Calculated properties

At the B2GP-PLYP-D3(BJ)//ωB97X-D3(BJ) level, the gas-phase dissociative ionization e⁻ + SiMeEt → SiMe + C2H5⁺ + 2 e⁻ (remark: not checked against measurements) shows a thermochemical onset at 0 K of 11.00 eV.
At the PBE0-D3(BJ) level, the gas-phase reaction PCl3 + H2O → PCl2(OH) + HCl (remark: not checked against measurements) shows a reaction enthalpy change, ΔH$_{rxn}$ (298 K) of -18.5 kJ/mol and an entropy of reaction, ΔS$_{rxn}$ (T = 298 K, P = 1 bar) of 1 J/(mol K).
At the PBE0-D3(BJ) level, the gas-phase reaction Ti(NEt2)4 → TiH(NEt2)3 + EtN=CHMe (remark: not checked against measurements) shows a reaction enthalpy change, ΔH$_{rxn}$ (298 K) of 167.7 kJ/mol and an entropy of reaction, ΔS$_{rxn}$ (T = 298 K, P = 1 bar) of 198 J/(mol K).
According to optB88-vdW//rev-vdW-DF2, the reaction Ir(CH3C(O)CC(CH3)O)(acac)2* → Ir(acac)2* + CH3C(O)CC(CH3)O* on Ir(111) (acac: acetylacetonate) (remark: the same calculation in rev-vdW-DF2 missed its lab check) has an energy barrier for the surface reaction from the adsorbed initial state of 0.67 eV.
At the rev-vdW-DF2 level, an ordered monolayer of the aminosilane C14H16F17NSi (O-H* + R-SiMe2(NMe2) → O-SiMe2R* + HNMe2, R = 1H,1H,2H,2H-perfluorodecyl) on α-cristobalite SiO$_2$(101) with 4.9 Q³ silanols per nm² (grafting density 2.45 molecules/nm², 2 per simulation cell) (remark: this kind of calculation missed its lab check; such tilts were far too large) shows an average chain tilt angle with respect to the surface normal of 47 °.
According to PBEsol (partly with r²SCAN force constants) + T-matrix and Boltzmann transport, an As$_{\mathrm{Al}}$ center in AlSb (aluminium antimonide) (uncharged defects, concentration 1×10^20 cm^-3) (remark: the same calculation in r2SCAN missed its lab check; from a small supercell, whose images affect the defect strongly) has a LTC at 300 K with the defect modelled solely by its mass difference ΔM of 33.8 W m-1 K-1 and a LTC at 300 K with the defect modelled solely by changes in interatomic force constants of 17.9 W m-1 K-1.
According to optB88-vdW//rev-vdW-DF2, CH$_3$C(O)CHC(CH)O on the Si-terminated (111) surface of CoSi$_2$ (remark: the same calculation in rev-vdW-DF2 missed its lab check) has a formation energy relative to CH$_4$(g), H$_2$O(g) and H$_2$(g) of 4.48 eV.
According to r²SCAN+rVV10, a free-standing (-111) film of 8 cation layers cut from monoclinic (P21/c) ZrO2 (with 4 H2O taken up on each face per 44 Å² cell) (remark: not checked against measurements; some molecules are loosely bound and turn easily; sensitive to the arrangement of H) has an avg. bond length of OH bound to 2 cations (lower-E$_{vac}$ face) of 2.21 Å, an average Bader charge of OH bonded to 2 cations on the surface with the lower vacuum level of -0.70 e, a mean Bader charge of H2O bound to no cations (at the face with the lower vacuum level) of -0.02 e, a mean bond length of H$_2$O with 1 nearest-neighbour cation at the face of lower vacuum energy of 2.37 Å and an avg. Bader charge of 1-fold cation-coordinated H$_2$O on the slab face with lower E$_{vac}$ of 0.00 e.
At the r²SCAN+rVV10 with HSE06 band edges level, an Al$_{\mathrm{As}}$ center in monoclinic diarsenic triselenide (4e position, CN = 3 (Se), average neighbour distance 2.42 Å) (remark: a lower state may be missing) shows a zero-phonon transition energy for hole capture by the q = -2 defect of 1.52 eV, a Franck–Condon relaxation energy on hole trapping by the -2 charge state of 0.92 eV, an avg. phonon energy (h⁺ capture at q = -2) of 7 meV, a Huang–Rhys factor S (lower bound, hole capture, q = -2) of 132.8, a classical activation energy for non-radiative capture of a hole by the defect with charge -2 of 0.10 eV and a full width at half maximum of the emission band at 300 K for hole capture at charge -2 of 0.51 eV.
At the PBE0-D3(BJ) on r²SCAN+rVV10 geometries level, the reaction Si-F + HBr → Si-Br + HF of one molecule with one Si-F bond in F-doped silicon oxide (SiOF) with 7 at.% F (amorphous Si$_{36}$F$_8$O$_{68}$ model) (scissile bond 1.59 Å, one site picked for a low-lying TS, Si reaction center bound to 1 F and 3 O, departing F bound to 1 Si) (remark: the same calculation in r2SCAN+rVV10 missed its lab check on reaction energies; the glass is a bond-switching model) shows a reaction energy E$_{rxn}$ (w.r.t. the isolated molecule and bare glass, by-product outgassed, negative if downhill) of 0.42 eV.
At the LAK on r²SCAN geometries level, a Zn atom (bonded to 4 O; 3.72 Å from the defect) at an O vacancy holding two H (charge 0; as two H on metals; the missing O was bonded to 2 In and 2 Zn; nearest metals In at 2.2 Å, In at 2.2 Å, Zn at 2.6 Å, Zn at 3.1 Å and In at 3.7 Å) in amorphous 2:1:2 indium-gallium-zinc oxide (remark: such values missed their lab check; a learned potential made the glass) shows a ⁶⁷Zn quadrupolar coupling constant C_Q of 34.6 MHz.
According to RPBE on rescaled r²SCAN geometries, a free-standing (001) nanofilm (thickness 1.49 nm) of TiSi$_2$ (titanium disilicide) in No. 70 (thickness of 7 atomic layers, lattice parameters ordered a < b < c) has an electronic density of states at the Fermi energy, N(E$_F$) of 0.452 states/(eV atom).
According to r²SCAN+rVV10//rev-vdW-DF2, *CH$_3$N(CH$_3$)CH$_2$CHN(C)CH$_3$ → *CH$_3$N(CH$_2$)CH$_2$CHN(C)CH$_3$ + *H on the Al/Co-terminated CoAl(110) facet (remark: the same calculation in rev-vdW-DF2 missed its lab check; the slab's lower magnetic state isn't used) has an energy barrier for the surface reaction from the adsorbed initial state of 0.53 eV.
At the transition-state theory on optB88-vdW//r²SCAN+rVV10 level, bis(ethylbenzene)molybdenum adsorbed on a full inhibitor layer of butanethiol (bound by BuSH → C4H9S* + ½ H2; 5.6 per nm²), less one molecule per cell, on bare TiN(100) slab (at a gas pressure of 10 Pa, in a 1.78 nm² simulation cell) (remark: not checked against measurements; a structure isn't fully relaxed; its electronic state is in doubt; the reference layer relaxed to a lower form; with estimated vibrations) shows a log10 of the fractional coverage of physisorbed or chemisorbed intact molecules in equilibrium with the gas at 250 °C, not counting reactions of -6.2.
According to ωB97M-V//ωB97X-D3(BJ), the gas-phase ion-pair formation e⁻ + AlH2(NMe3) → AlH(NMe3)⁺ + H⁻ + e⁻ (remark: not checked against measurements) has a thermochemical onset at 0 K of 7.89 eV.
According to ωB97M-V//ωB97X-D3(BJ), gaseous CoBr(CO)3 (name: bromotricarbonylcobalt) (remark: a ground state's spin is unsure) has an energy change on structural relaxation of the cation after vertical ionization of -0.48 eV and an E(anion//anion) − E(anion//neutral) of -0.56 eV.